## NaTiF<sub>4</sub> (Pbcn), at a temperature of 300 K
r2SCAN+U results
phonon thermal conductivity along the a axis: 2.5 W/mK
κ<sub>L</sub> along b: 3.1 W/mK
lattice thermal conductivity κ<sub>l</sub> in the c direction: 1.5 W/mK

## Sn<sub>2</sub>O<sub>3</sub> (tin sesquioxide) (R-3), at a temperature of 600 K
r2SCAN+rVV10 results
cubic-to-harmonic force ratio in percent at classical thermal displacements: 22
100 × τ<sub>4ph</sub>⁻¹/τ<sub>total</sub>⁻¹ for heat-carrying modes: 8
wave-like tunneling share of κ<sub>L</sub> in percent: 3

## LaAsS (Pnma)
r²SCAN results
1D u<sub>rms</sub>(La) at 298 K: 0.077 Å
1D u<sub>rms</sub>(As) at 298 K: 0.088 Å
1D u<sub>rms</sub>(S) at 298 K: 0.083 Å

## ordered Ba<sub>3</sub>Sb<sub>0.5</sub>P<sub>1.5</sub> (P2<sub>1</sub>/m), at a temperature of 300 K
r2SCAN+rVV10 results
phonon thermal conductivity along the a axis: 0.77 W/mK
κ<sub>L</sub> along b: 1.5 W/mK
lattice thermal conductivity κ<sub>l</sub> in the c direction: 1.0 W/mK

## Mn2TiTe6 (C2/m)
r2SCAN+rVV10 results
maximum phonon frequency: 252 cm-1
average phonon wavenumber: 123 cm-1
Θ<sub>D</sub> from the first moment of the phonon DOS: 235 K
maximum phonon gap: 0 cm-1
zero-point vibrational energy: 22.8 meV atom⁻¹
mass-specific isochoric heat capacity at 298 K: 0.234 J g⁻¹ K⁻¹

## chalcopyrite AgAlSe2 (I-42d)
r²SCAN results
fixed-lattice el-ph contribution to dE_g/dT at 300 K: -0.26 meV/K
electron-phonon zero-point renormalization of the band gap (fixed lattice): -73 meV
vibrational correction to the static bandgap at 300 K without lattice expansion: -117 meV

## quartz-type BAsO4 (P3121)
r²SCAN results
average phonon frequency of the B atoms: 804 cm-1
average phonon frequency of the As atoms: 343 cm-1
average phonon frequency of the O atoms: 538 cm-1

## Sr<sub>2</sub>GaTaO<sub>6</sub> (strontium gallium tantalate) (C2/m), at a temperature of 300 K
r²SCAN results
median mean free path (MFP) of heat-conducting phonons: 3.8 nm
median group speed of heat-conducting phonon modes: 2.9 km/s
median relaxation time τ of the heat carriers: 1.8 ps